DFT results

| Formula | Symmetry | Method | Remark | Energy relative to the composition-weighted average of Pt3Ag and Pd3Ag in their R-3m forms [meV/atom] |
|---|---|---|---|---|
| Pd3Pt3Ag2 | P2/m | LDA | doubtful: it includes the strain energy of another functional's geometry | -20.28 |